SnSb (space group P4/mmm), (100) surface, 9.3 Å film
functional: PW91
N(E) within ~0.2 eV of E_F: 0.566 states/eV per atom